Calculated properties

At the r2SCAN+rVV10 level, the reaction Al-O + H2 → Al-H + H-O of one molecule with one Al-O bond in amorphous phase of Al₂SiO₅ (at one 1.7 Å bond picked for a low transition state and for a low product, with the attacked Al bonded to 4 O, and the leaving O to 2 Al at an angle of 126° to the bond, before the molecule comes) (remark: a learned potential made the glass) shows a QTAIM charge of the attacked Al center of 2.48 e and a Bader effective charge of the departing O atom of -1.62 e. At the r2SCAN+rVV10 level, the reaction HF(g) → HF(surface, split or whole) on restructured low-cristobalite SiO₂(101) carrying NH₂, after uptake of 1.2 HF nm⁻² (1.63 nm² cell) (remark: not checked against measurements; the surface is metastable, as it has a lower form) shows a ΔEr averaged over coverage from 0 to this value of -1.17 eV and a mean reaction energy between 0.6 nm⁻² and this coverage of -1.16 eV.